Simulation summary

[HSE06] PdCsO₆Br [P312], +1.5% (11-20) biaxial strain: theoretical band gap = 3.2 eV
[PBEsol] In₃Pt₂Nd₃ [P-62m]: V/N = 24 Å^3/atom